Task: estimate the ωB97M-V//ωB97X-D3(BJ) result for gas-phase cleavage of the parent ion MoCl$_3$I⁺ into the fragment ion MoCl$_2$I⁺ and atomic Cl (remark: not checked against measurements).
Answer: energy of dissociation at 0 K 3.48 eV

Q: What does PBEsol on r²SCAN+rVV10 geometries give for a substrate-free Hf$_{0.5}$Zr$_{0.5}$O$_2$ film with a thickness of 3 cation layers, cut parallel to the (111) plane of the polar Pca21 crystal (bare faces, alternately stacked Hf and Zr planes, polar direction parallel to c) (remark: not checked against measurements)?
A: The relative energy of the parent bulk polymorph, referenced to bulk monoclinic P21/c is 55.2 meV per cation and the vacuum level difference between the polar faces (positive minus negative) is -0.80 eV.

Q: What does rev-vdW-DF2 give for scission of surface-bound CH$_2$CH into surface-bound CH$_2$ and CH on the Al/Ni termination of NiAl(110) (remark: not checked against measurements)?
A: The energy of reaction with all species adsorbed separately is 0.54 eV.

Task: estimate the r²SCAN (VASP) result for Li on Ru's site at the intrinsic stacking fault on (111) in Ru (space group Fm-3m) (remark: not checked against measurements).
Answer: ΔE$_{seg}$ (site adjacent to the fault plane, nearest position, negative = segregation favored) 0.170 eV and ΔE$_{seg}$ (most favorable site near the fault, negative = segregation favored) -0.103 eV

Task: estimate the r²SCAN+rVV10 result for Cr$_{\mathrm{Mo}}$ in 3R-moly disulfide.
Answer: r$_{min}$(Cr–S), charge state q = -1 2.31 Å and displacement of Cr from the lattice site in charge state -1 0.08 Å

Q: What does r²SCAN+rVV10 give for a surface Si atom (bonded to 3 O, and to O of the adsorbate; 1.3 Å below the adsorbate-free surface's top heavy atom) beside reacted benzaldehyde (inserted into a surface Si-O bond) on amorphous SiO2 with 4.1 OH per nm² (coverage 0.69 per nm²) (remark: one small patch, and a learned potential made the glass; the surface is metastable, as it has a lower form; other products may be lower)?
A: The min. Si-O bond distance is 1.59 Å, the length of the longest silicon–oxygen bond is 1.64 Å and the d(Si–O_ads) is 1.64 Å.

Task: estimate the HSE06 result for Pt5AgP (space group P4/mmm) (r2SCAN structure) (remark: the lattice has imaginary phonons at 295 K in one or more functionals).
Answer: average Fermi velocity 6.74 ×10⁵ m/s

Q: What does r²SCAN+rVV10 give for a metal-ferroelectric-metal stack of (001)-oriented P4mm PbTiO$_3$ and Ag(001) electrodes at zero bias (17 cation planes thick, ending in TiO2, fcc Ag strained to fit the film, abrupt single-domain model) (remark: this method missed its lab check; the electrode is strained by up to 5.0%; carriers spilled into the film in r2SCAN+rVV10, so barriers and fields reflect a pinned band edge, not the interface; includes any change in the interface's bonding)?
A: The electron barrier with polarization pointing away from the electrode minus that with it pointing toward the electrode is 1.19 eV, the Φ$_n$(P away from electrode) − Φ$_n$(P toward electrode), scaled to a thick film is 1.83 eV and the effective screening length of the metal–ferroelectric interface is 0.088 Å.

Task: estimate the HSE06 on r²SCAN geometries result for an H atom (neighbours Zn at 1.66 Å (which has 4 O), Zn at 1.78 Å (3 O); nearest O at 2.28 and 2.42 Å) at interstitial H (charge 0; as H on metal; nearest metals Zn at 1.7 Å, Zn at 1.8 Å, In at 2.8 Å, Zn at 2.9 Å and Zn at 3.3 Å) in amorphous InZnO_x (In/Zn = 1/2) (remark: a learned potential made the glass; the structure isn't a minimum in HSE06; this form is never the stable one in HSE06).
Answer: atomic s spin population ρ$_s$ in the PAW sphere 0.165 electrons

Task: estimate the optB88-vdW//rev-vdW-DF2 result for the elementary step BH$_3$* → BH$_2$* + H* on F-covered Mo(110) with 7.1 preadsorbed F atoms per nm² (1.12 nm² of surface per periodic cell) (remark: the same calculation in rev-vdW-DF2 missed its lab check on clean surfaces' barriers; the layer rearranges into a higher form than its reference, and a lower one may exist; any barrier to entering the layer is left out).
Answer: E$_{TS}$ relative to the gas-phase reactant -1.79 eV

Task: estimate the LDA result for wurtzite-type Al$_{0.83}$Sc$_{0.17}$N with yttrium substituted on 4.17% of the cation sites (zero stress, single Al$_{38}$Sc$_8$Y$_2$N$_{48}$ SQS, monodomain state) (remark: not checked against measurements).
Answer: elastic stiffness C$_{11}$ 326 GPa, elastic stiffness C$_{12}$ 150 GPa, elastic stiffness C$_{13}$ 132 GPa, elastic stiffness C$_{33}$ 257 GPa and elastic stiffness C$_{44}$ 98 GPa

Q: What does vdW-DF2 give for PF$_5$ adsorbate on the clean (111) surface of copper (non-dissociative adsorption, θ = 1.14 nm⁻²) (remark: the same calculation in r2SCAN+rVV10 missed its lab check)?
A: The adsorption energy, negative when adsorption is favourable is -0.21 eV.

Task: estimate the r²SCAN+SOC result for Nb3 S6 Sn1 (space group P6$_3$/mcm) (structure optimized with r2SCAN).
Answer: ρ₀λ product along a (constant mean free path approximation) 25.7 ×10⁻¹⁶ Ω m², product of bulk resistivity and electron mean free path for current along c, with constant mean free path 771 ×10⁻¹⁶ Ω m² and ρ·λ (constant-MFP model, with ρ taken as 3/Tr σ) 37.9 ×10⁻¹⁶ Ω m²

Q: What does HSE06 give for P$_{\mathrm{O}}$ in monoclinic hafnium(IV) oxide (3-coordinate O site, mean O–Hf bond length 2.08 Å, spin-only moments 1 μB (charge +2) and 0 μB (charge +1), charge +1 in a higher-lying local minimum) (remark: it has rearranged away from the named sites; one charge is never the lowest (negative U); such energies were too low in their lab check)?
A: The E$_{em}$ for electron capture at q = +2 (vertical, if radiative) is 2.09 eV and the Franck-Condon photoionization energy for electron release from charge +1 is 4.04 eV.

Task: estimate the B2GP-PLYP-D3(BJ)//ωB97X-D3(BJ) result for the removal of one fluorine atom from an isolated HfHF$_2$ molecule to leave HfHF (remark: not checked against measurements).
Answer: bond dissociation energy D_0 7.10 eV

Task: estimate the CCSD(T)//ωB97X-D3(BJ) result for the MgCl⁻ + SiH$_3$ channel of dissociative attachment to Mg(SiH$_3$)Cl in the gas phase (remark: not checked against measurements).
Answer: reaction threshold energy from thermochemistry at 0 K 0.97 eV

Task: estimate the BEEF-vdW on rescaled rev-vdW-DF2 geometries result for antimony incorporated at one Si lattice site 1.9 Å beneath the TaSi$_2$(10$\bar{1}$2) surface (Si-terminated) (remark: the same calculation in rev-vdW-DF2 missed its lab check on pure metals).
Answer: energy change on replacing one silicon atom with antimony drawn from gaseous SbH$_3$ less 3/2 H$_2$, the removed atom going to solid silicon 0.34 eV and energy change on moving the impurity to this site from an equivalent site 4.2 Å below the surface -0.13 eV

Task: estimate the r²SCAN+rVV10 result for a pseudomorphic Ir overlayer on Rh(100) (2 atomic layers).
Answer: WF 5.76 eV, minimum first-layer–substrate Rh distance 2.70 Å, Bader charge per atom in the first layer 0.03 e, top-layer spin magnetic moment per atom (Hirshfeld, absolute value) 0.00 Bohr magnetons and d-band center of the top layer relative to the Fermi level -2.24 eV

Q: What does rev-vdW-DF2//r²SCAN+rVV10 give for the reaction Zr* + F* + HCl(g) → ZrCl* + HF(g) at a top Zr atom (originally bonded to 6 F) on ($\bar{1}$11) face of β-ZrF$_4$ (simulation cell with a 1.80 nm² cross-section parallel to the surface) (remark: not checked against measurements)?
A: The reaction energy of the ligand's uptake is 0.29 eV.

Task: estimate the HSE06//r²SCAN+rVV10 result for the reaction HCl(g) → HCl(surface, split or whole) on initially clean monoclinic ZrO$_2$($\bar{1}$11) with 1.5 HCl per nm² adsorbed (simulation cell with a 1.33 nm² cross-section parallel to the surface) (remark: not checked against measurements).
Answer: average reaction energy from zero to this coverage -1.77 eV and mean ΔE$_{rxn}$ from 0.8 nm⁻² up to this coverage -1.76 eV

Q: What does rev-vdW-DF2 give for a CH$_3$CH$_2$CH$_2$C adsorbate on γ-phase TiAl(110) with Al termination?
A: The minimum adsorbate–surface C–Ti distance is 2.08 Å, the minimum adsorbate–surface C–Al distance is 2.11 Å and the maximum C–C bond distance in the adsorbate is 1.54 Å.

Q: What does PBEsol on r²SCAN geometries give for Sn on Zr's site in ZrN (space group Fm-3m) (remark: not checked against measurements)?
A: The Sn impurity formation energy, referenced to bulk Sn and bulk Zr is 6.25 eV.

Q: What does r²SCAN on HSE06 geometries give for the v$_{\mathrm{In}}$–v$_{\mathrm{P}}$ complex in indium monophosphide (charge +1, spin 1/2, about Cs symmetry, nucleus: P with 4 In at 2.55 to 2.57 Å, 4.07 Å from the atom with the most spin)?
A: The Voronoi atomic spin population ρ is 0.043 electrons.

Q: What does ωB97M-V/SMD//B3LYP-D4 with no outer waters give for the [TiOCl$_3$(H$_2$O)$_2$]⁻ anion in water (singlet state, distorted octahedral geometry)?
A: The IAO partial charge of Ti is 1.14 e, the mean IAO charge of the coordinated chlorine atoms is -0.57 e, the IAO-derived charge on the oxo (=O) ligand is -0.63 e, the IAO group charge averaged over the water ligands is 0.10 e and the max q$_{IAO}$(H) is 0.430 e.

Q: What does CCSD(T)//ωB97X-D3(BJ) give for the gas-phase dissociative electron attachment e⁻ + RhMe(CO)3 → Rh(CO)3 + CH3⁻ (remark: not checked against measurements)?
A: The reaction threshold energy from thermochemistry at 0 K is 2.43 eV.

Task: estimate the r²SCAN-D4//ωB97X-D3(BJ) result for gaseous IrCl4⁺ (singlet, cation of: iridium tetrachloride).
Answer: electronic energy of the triplet state with respect to the singlet state 0.41 eV

Q: What does transition-state theory on optB88-vdW//r²SCAN+rVV10 (no better than guessing on published processes) give for the initial uptake of tetrakis(dimethylamido)hafnium after the inhibitor acetylacetone (enol) (100 Pa; a layer with a one-molecule gap in each cell wherever it stays) on bare Co(0001) versus amorphous HfO2 with 6.7 OH per nm² (precursor at 10 Pa) (remark: r2SCAN+rVV10 missed its lab check on sticking probabilities; first steps on ideal surfaces, not a film's selectivity; one patch of a glass that a learned potential made; the limits are for a further step that takes 1 s or no time; this approach missed its lab check on selectivity; uptake on Co(0001) may be too high; uptake on HfO2 is rough)?
A: The lower limit of log10 r$_{uptake}$(Co(0001)) − log10 r$_{uptake}$(HfO$_2$) at 150 °C is -0.1, the lower limit of log10 r$_{uptake}$(Co(0001)) − log10 r$_{uptake}$(HfO$_2$) at 250 °C is 0.1, the lower limit of log10 r$_{uptake}$(Co(0001)) − log10 r$_{uptake}$(HfO$_2$) at 350 °C is 0.3, the upper estimate of log10 of the uptake rate on Co(0001) relative to HfO$_2$ at 150 °C is 11.9, the upper estimate of log10 of the uptake rate on Co(0001) relative to HfO$_2$ at 250 °C is 9.8 and the upper estimate of log10 of the uptake rate on Co(0001) relative to HfO$_2$ at 350 °C is 7.6.

Task: estimate the LDA + Kubo-Greenwood on PBEsol geometries result for O atoms dispersed at random in the lattice interstices of scandium trialuminide (space group Pm$\bar{3}$m) (concentration of 12.0 per 100 host sites, no thermal vibrations, isotropic average) (remark: not checked against measurements).
Answer: residual (zero-temperature) resistivity 152 μΩ cm and specific residual resistivity of the defects ρ$_0$/c 13 μΩ cm per % of sites

Q: What does DLPNO-CCSD(T)/CBS//B3LYP-D4 plus ωB97M-V/SMD solvation give for the aqueous cleavage of the Si-N bond of SiH(NH2)2-NHSiH3 (a cluster model of hydrogen-rich nitride or polysilazane) by F⁻ (associative attack at 1 molar etchant, with 3 more water molecules included explicitly) (remark: this method missed its lab check)?
A: The ΔG$_{RC}$ relative to isolated reactants (T = 25 °C) is 28.2 kJ mol⁻¹, the activation free energy from the separated reactants to the first transition state (Si–F bond formation) at 25 °C is 56.5 kJ mol⁻¹, the free-energy difference at 25 °C (first intermediate, an adduct, minus separated reactants) is 36.0 kJ mol⁻¹, the Gibbs free energy of the second transition state (H transfer) relative to the separated reactants at 25 °C is 69.4 kJ mol⁻¹, the relative free energy at 25 °C of the adduct formed as the second intermediate, with the sum of the isolated reactants set to zero is 67.7 kJ mol⁻¹ and the Gibbs energy ΔG of the Si–N bond-breaking transition state TS3 at 25 °C referenced to infinitely separated reactants is 74.5 kJ mol⁻¹.

Task: estimate the r2SCAN result for an O atom (bonded to 1 In and 2 Zn; 3.26 Å from the defect) at an O vacancy (charge 0; the missing O was bonded to 1 In and 3 Zn; nearest metals Zn at 1.6 Å, Zn at 1.8 Å, In at 1.9 Å, Zn at 2.5 Å and Ga at 3.3 Å) in amorphous InGaZnO4 (remark: not checked against measurements; a learned potential made the glass; with the core hole its sign may differ).
Answer: O 1s binding energy shift without final-state effects, relative to the O average in the defect-free film -0.62 eV and O 1s binding energy shift in the initial-state approximation, relative to the same atom without the defect 0.08 eV

Task: estimate the r²SCAN-D4//ωB97X-D3(BJ) result for the gas-phase dissociative electron attachment e⁻ + AsH2(OSiMe3) → AsH2⁻ + OSiMe3 (remark: not checked against measurements).
Answer: reaction threshold energy from thermochemistry at 0 K 2.04 eV

Task: estimate the rev-vdW-DF2 result for atomic Ni adsorbed on Ni-terminated δ-Ni2Si(100) (axes b < a < c).
Answer: minimum adsorbate–surface Ni–Si distance 2.31 Å and shortest Ni_ads–Ni_surf distance 2.36 Å